[r2SCAN] monoclinic Cd2SbAsS4Br2 (#8) (remark: doubtful: the cell and its end members may not have kept one structure): formation energy referenced to the C2/m phases of CdAsS2Br and CdSbS2Br = 2.910 meV per atom